crystal	symmetry	case	functional	remark	result
corundum (aluminum oxide)	-	C incorporated on the Al sublattice next to C incorporated on the Al sublattice, charge state -4, C1 symmetry	HSE06 at r2SCAN's lattice	-	C-C bond distance at the defect site 1.298 Å
monoclinic hafnia	P21/c, monoclinic	C incorporated on the O sublattice next to C incorporated on the O sublattice, q = +2, 3-coordinate O site, point group C1	RPBE at r2SCAN's lattice	-	C-C bond distance at the defect site 1.258 Å
4H-SiC	P63mc	P on Si's site next to interstitial C, 4H polytype, charge +1, Cs symmetry	HSE06 at r2SCAN's lattice	the ground state's spin is unsure	C-C bond distance at the defect site 1.360 Å; shortest P–C bond length at the defect 1.702 Å
Si(100)-(2×1) with every dimer capped by one OH and one H, the OH groups aligned on one side of the row	-	C atom (in a molecule with no bond to the surface; bonded to 2 C and N) of intact adsorbed aniline, adsorbate coverage of 0.85 per nm²	r2SCAN+rVV10	-	C–C bond length 1.39 Å; d(C–N) 1.41 Å; height h above the top non-H atom of the adsorbate-free slab 2.2 Å